Calculations on an additional hafnium atom in the amorphous Ir45Ta55 matrix (initially placed in the largest voids and relaxed, averaged over sites) with PBEsol on r2SCAN geometries (remark: the same calculation in r2SCAN missed its lab check; a learned potential made the glass; single hops understate the barrier to diffusion) yield a min Em (single hop) of 1.36 eV. With r2SCAN, we obtain for O interstitial near the amorphous ZrO2/amorphous Al2O3 interface (interface 2, 0.2 Å into a-Al2O3, bonds to 1 Al + 1 O + 2 Zr (q = 0) and to 1 Al + 2 Zr (q = -2)) (remark: one site in one model; not converged with the cell's size; the same calculation in HSE06 missed its lab check) an Et − Ev (0/-2), a-ZrO2 of 1.29 eV. With HSE06-D3(BJ)//r2SCAN+rVV10 with a CCSD(T) cluster correction, we obtain for the etch step (*Si)2SiCl2 + Br(g) → (*Si)SiBrCl2 + *Si• (Br• breaking the Si-Si back bond; once the site has reacted with 1 Cl2) on (2×1) Si(100) with Cl on every dimer atom, one each (cell area 1.18 nm²) (remark: not checked against measurements; includes the strain of a crowded layer; the path was followed in a higher electronic state; without the halogen atom's spin-orbit coupling) a ΔE from the separated reactants to the product of -1.79 eV. Calculations on a free-standing (101) film of 8 cation layers cut from non-polar orthorhombic (Pbcn) Hf0.5Zr0.5O2 (indexed on a 4.9 × 5.7 × 5.2 Å cell, Hf and Zr in alternate planes, with 3 H2O taken up on each face per 41 Å² cell) with r2SCAN+rVV10 (remark: not checked against measurements) yield an average M–OH bond length for surface OH coordinated to 2 cations of 2.16 angstrom, a mean Bader charge of surface μ_2-OH of -0.69 e, a ⟨dM–H2O⟩ for 1-coordinate surface H2O of 2.32 angstrom and an average Bader charge per surface H2O with 1 cation neighbor of -0.01 e. Calculations on a single Mn adatom at a close-packed step on vicinal Au(100) with RPBE yield an energy change on moving from the terrace to the foot of the step of -0.190 eV. With ωB97X-D3(BJ), we obtain for the gas-phase ligand exchange Rh(MeCp)(chd) + Al(CH3)3 → Rh(CH3)(chd) + Al(MeCp)(CH3)2 (chd: 1,3-cyclohexadiene) an entropy change of the reaction at 298 K and 1 bar of 21.4 J/(mol K) and a ΔZPE of reaction of -1.4 kJ mol⁻¹. Calculations on one impact of a neutral 25 eV Ar atom on Cl/W(110) with 7.1 Cl per nm² added to the bare surface (perpendicular incidence, path 1.48 Å from Cl lying 1.9 Å above the top and 0.57 Å from W lying at the top itself, slab temperature 0 K, depths referenced to the highest host atom, positive downward) with r2SCAN molecular dynamics (remark: one trajectory, not a mean) yield a projectile–nearest-atom separation at 1.2 fs of 3.68 angstrom, a projectile–nearest-atom separation at 7.1 fs of 3.09 angstrom, a projectile–nearest-atom separation at 13 fs of 2.55 angstrom, a projectile–nearest-atom separation at 19.2 fs of 2.10 angstrom, a projectile–nearest-atom separation at 26 fs of 1.93 angstrom and a projectile–nearest-atom separation at 34.1 fs of 2.19 angstrom. With DD-r2SCAN, we obtain for substitutional cobalt in diamond (C) (spin state with total moment 1 μB for defect charge 0 and 2 μB for defect charge -1) a (-/0) acceptor level above the valence band of 3.38 eV and a (-/0) acceptor level below the conduction band of 2.21 eV. With LAK on r2SCAN geometries, we obtain for a Zn atom (bonded to 4 O; 3.56 Å from the defect) at an O vacancy (charge 0; the missing O was bonded to 3 In and 2 Zn; nearest metals Zn at 1.6 Å, In at 1.9 Å, In at 2.4 Å, Zn at 2.4 Å and In at 2.7 Å) in amorphous ternary oxide containing indium and zinc in a mole ratio of 1 to 2 (remark: such values missed their lab check; a learned potential made the glass; includes a lasting rearrangement of the glass) a ⁶⁷Zn NQCC (C_Q) of -9.1 MHz. With optB86b-vdW on r2SCAN geometries, we obtain for gold on the silicon site in Ni3 Si1 (No. 221) (chemical potentials bounded by the elemental phases or spontaneous vacancy formation, competing compounds not considered) (remark: not checked against measurements) a dissolution energy of Au from bulk Au (Ni-rich) of 1.13 eV and a dissolution energy of Au from bulk Au (Si-rich) of 2.94 eV. Calculations on vacancy-assisted rhodium migration in Mo1 Si2 (No. 139) (Mo-substitutional, in a pair with V_Mo, rich limits at Δμi = 0 or zero vacancy formation energy, whichever is reached first, without other compounds) with PBEsol on r2SCAN geometries (remark: the same calculation in r2SCAN missed its lab check; may not be converged with the cell's size; an upper bound; diffusion in real samples may be far faster) yield an activation energy of diffusion with equilibrium vacancies, Mo-rich of 9.66 eV and an activation energy of diffusion with equilibrium vacancies, Si-rich of 7.86 eV. With PBE0-D3(BJ)/SMD//B3LYP-D4 with 12 explicit outer waters, we obtain for the formation of [TiO(C2H4O2)2(H2O)3]²⁺ from [TiO(C2H4O2)(H2O)4]²⁺ and C2H4O2 in aqueous solution with release of H2O (ligand, in any protonation state: acetate) (remark: not checked against measurements, and ωB97M-V/SMD's mean absolute error on binding constants is 2.5 log units) a base-10 logarithm of the equilibrium constant at 25 °C of -2.7. Calculations on the band of the wag of NH2 bonded to Al (one mode per cell) at the reacting site after the step N-H* + Hf(NMe2)4 → N-Hf(NMe2)3* + HNMe2 on (10-10) face of AlN whose topmost Al atoms each carry one NH2 and whose topmost N atoms each carry one H (simulation cell of 0.9 nm²) with PBEsol (remark: not checked against measurements; the product may have lower forms; less sure, as it couples to atoms that were held) yield an IIR per cell (E ⊥ surface) of 2.3 km/mol. Calculations on an O atom (bonded to 4 In at 2.12 to 2.37 Å) in amorphous ternary oxide containing indium and gallium in a mole ratio of 1 to 1 (pristine, quenched model 8) with r2SCAN with semicore states (remark: such values missed their lab check; a learned potential made the glass) yield an electric quadrupole coupling constant C_Q of the O-17 nucleus of 2.55 MHz. With r2SCAN molecular dynamics, we obtain for the recoil ejection of Si from the surface of α-cristobalite SiO2(101) at a coverage of 4.9 F/nm² (32.23 eV Si recoil perpendicular to and away from the surface, site 2.44 Å below the outermost atom, 4 Si–O surface bonds, cell area 1.63 nm², 0 K, one run) an E_kin,⊥ of the Si atom at 34.25 fs of 6.62 eV, an E_kin,⊥ of the Si atom at 42.48 fs of 5.00 eV, an E_kin,⊥ of the Si atom at 50.21 fs of 4.11 eV, an E_kin,⊥ of the Si atom at 60.47 fs of 3.42 eV and an E_kin,⊥ of the Si atom at 71.51 fs of 3.08 eV. Calculations on Ru-site W at the commensurate RuAl(110)/TaN(0001) heterointerface, with TaN in the WC structure type and Ta-terminated (area per solute 1.51 nm², supercell with 6:10 surface cells, rotation angle 24.7°, in-plane strains in TaN of 1.6% and -0.5%) with RPBE (remark: the same calculation in r2SCAN missed its lab check; an idealized interface, with no sites tried inside the TaN; the conductor would break within itself first) yield a Rice-Wang ΔW_sep per solute, solute retained on the cleaved TaN surface (< 0 embrittling) of 0.78 eV.